DFT results

## amorphous InGaZnO_x (In/Ga/Zn molar ratio 3/2/1), O atom (bonded to 1 In and 2 Ga; 2.72 Å from the defect) at an O vacancy holding one H (charge -1; as H on metal; the missing O was bonded to 2 In and 1 Ga; nearest metals Ga at 1.7 Å, In at 1.8 Å, In at 2.2 Å, Ga at 3.1 Å and Ga at 3.4 Å)
r²SCAN results
remark: such values missed their lab check; a learned potential made the glass; it may ionize in a larger cell; metals trap two of the electrons, and in HSE06 such forms are almost never as stable as charge +1
quadrupole coupling C_Q of ¹⁷O: 5.70 MHz
field-gradient asymmetry η: 0.20

## amorphous ternary oxide containing indium and gallium in a mole ratio of 1 to 5, O atom (bonded to 3 Ga; 2.88 Å from the defect) at an O vacancy holding one H (charge +1; as H on metal; the missing O was bonded to 3 Ga; nearest metals Ga at 1.9 Å, Ga at 2.2 Å, Ga at 2.5 Å, Ga at 3.4 Å and Ga at 3.4 Å)
LAK on r²SCAN geometries results
remark: such values missed their lab check; a learned potential made the glass; includes a lasting rearrangement of the glass
quadrupole coupling C_Q of ¹⁷O: 4.32 MHz

## amorphous In-Ga-Zn oxide (In:Ga:Zn = 2:1:3), O atom (bonded to 3 In and 1 Zn at 2.12 to 2.25 Å), defect-free, quenched sample 6
HSE06 on r²SCAN geometries results
remark: such values missed their lab check; a learned potential made the glass
quadrupole coupling C_Q of ¹⁷O: -2.53 MHz

## amorphous ternary oxide containing indium and zinc in a mole ratio of 5 to 1, O atom (of a hydroxyl; neighbours In at 2.16 Å (which has 6 O), In at 2.25 Å (5 O); H at 0.981 Å; 0.98 Å from the defect) at interstitial H (charge +1; as a hydroxyl; nearest metals In at 2.6 Å, In at 2.6 Å, In at 2.6 Å, In at 2.8 Å and In at 3.4 Å)
LAK on r²SCAN geometries results
remark: such values missed their lab check; a learned potential made the glass
quadrupole coupling C_Q of ¹⁷O: -5.62 MHz
field-gradient asymmetry η: 0.64

## amorphous InGaZnO4, O atom (neighbours Zn at 2.01 Å (which has 4 O), In at 2.12 Å (5 O), In at 2.15 Å (5 O), Ga at 2.19 Å (4 O); 3.83 Å from the defect) at an O vacancy holding one H (charge -1; as H on metal; the missing O was bonded to 2 In and 1 Zn; nearest metals In at 1.8 Å, In at 1.9 Å, Zn at 2.2 Å, Ga at 2.8 Å and Ga at 3.0 Å)
LAK on r²SCAN geometries results
remark: such values missed their lab check; a learned potential made the glass; the structure isn't a minimum in HSE06; it may ionize in a larger cell; metals trap two of the electrons, and in HSE06 such forms are almost never as stable as charge +1
quadrupole coupling C_Q of ¹⁷O: 2.52 MHz
field-gradient asymmetry η: 0.24

## amorphous Ga-Zn oxide (Ga:Zn = 1:5), O atom (bonded to 4 Zn; 3.17 Å from the defect) at an O vacancy (charge +2; the missing O was bonded to 4 Zn; nearest metals Zn at 2.3 Å, Zn at 2.4 Å, Zn at 2.6 Å, Zn at 3.3 Å and Zn at 3.4 Å)
HSE06 on r²SCAN geometries results
remark: such values missed their lab check; a learned potential made the glass; the sign means little, as η is near 1
quadrupole coupling C_Q of ¹⁷O: 3.17 MHz

## amorphous ternary oxide containing indium and zinc in a mole ratio of 1 to 2, O atom (bonded to 2 In and 2 Zn at 1.85 to 2.18 Å), no defects, quench #7
HSE06 on r²SCAN geometries results
remark: such values missed their lab check; a learned potential made the glass
quadrupole coupling C_Q of ¹⁷O: -2.16 MHz

## amorphous InGaZnO_x (In/Ga/Zn molar ratio 4/2/3), O atom (bonded to 1 Ga and 2 Zn; 3.63 Å from the defect) at an O vacancy with one H 2.8 Å away (charge -1; as H on metal; the missing O was bonded to 3 In; the metals nearest to the vacant site are In at 1.9 Å, In at 2.0 Å, In at 2.5 Å, In at 3.1 Å and In at 3.2 Å)
r²SCAN results
remark: such values missed their lab check; a learned potential made the glass; metals trap two of the electrons, and in HSE06 such forms are almost never as stable as charge +1
quadrupole coupling C_Q of ¹⁷O: 4.92 MHz
field-gradient asymmetry η: 0.68

## amorphous ternary oxide containing gallium and zinc in a mole ratio of 1 to 2, O atom (bonded to 1 Ga and 2 Zn; 2.96 Å from the defect) at interstitial H (charge -1; as H on metal; nearest metals Zn at 1.6 Å, Zn at 1.7 Å, Ga at 2.7 Å, Zn at 3.0 Å and Ga at 3.5 Å)
r²SCAN results
remark: such values missed their lab check; a learned potential made the glass; usually not the lowest form at this charge; includes a lasting rearrangement of the glass
quadrupole coupling C_Q of ¹⁷O: 4.84 MHz
field-gradient asymmetry η: 0.62

## amorphous InGaZnO_x (In/Ga/Zn molar ratio 5/1/6), O atom (bonded to 4 Zn; 2.72 Å from the defect) at interstitial H (charge -1; as a hydroxyl; nearest metals Zn at 2.4 Å, In at 2.4 Å, Zn at 2.4 Å, In at 2.5 Å and Zn at 2.9 Å)
LAK on r²SCAN geometries results
remark: such values missed their lab check; a learned potential made the glass; the structure isn't a minimum in HSE06; it may ionize in a larger cell; metals trap two of the electrons, and in HSE06 such forms are almost never as stable as charge +1
quadrupole coupling C_Q of ¹⁷O: 2.16 MHz

## amorphous ternary oxide containing indium and zinc in a mole ratio of 1 to 1, O atom (bonded to 4 In; 2.86 Å from the defect) at interstitial H (charge +1; as a hydroxyl; nearest metals Zn at 2.2 Å, In at 2.6 Å, In at 2.7 Å, In at 2.7 Å and In at 2.9 Å)
r²SCAN results
remark: such values missed their lab check; a learned potential made the glass
quadrupole coupling C_Q of ¹⁷O: -2.61 MHz
field-gradient asymmetry η: 0.61

## amorphous In-Ga-Zn oxide (In:Ga:Zn = 1:3:2), O atom (bonded to 3 Ga; 2.86 Å from the defect) at interstitial H (charge +1; as a hydroxyl; nearest metals Ga at 2.4 Å, In at 2.5 Å, In at 2.5 Å, Zn at 2.7 Å and Ga at 2.9 Å)
LAK on r²SCAN geometries results
remark: such values missed their lab check; a learned potential made the glass
quadrupole coupling C_Q of ¹⁷O: 5.47 MHz